First-principles data

* Li3Sc3TiSe8 in R-3m: r2SCAN scandium 3d occupation number per atom 1.6, titanium 3d occupation number per atom 2.5, centre of gravity of the occupied Ti 3d states with respect to the top of the valence band -2.66 eV, selenium 4p occupation number per atom 4.8, centre of gravity of the occupied Se 4p states with respect to the top of the valence band -2.41 eV
* Co(OH)2 in C2/m, monoclinic: r2SCAN+U+rVV10 cobalt 3d occupation number per atom 7.2, centre of gravity of the occupied Co 3d states with respect to the top of the valence band -2.42 eV, oxygen 2p occupation number per atom 5.2, centre of gravity of the occupied O 2p states with respect to the top of the valence band -4.15 eV, hydrogen 1s occupation number per atom 0.3, centre of gravity of the occupied H 1s states with respect to the top of the valence band -6.92 eV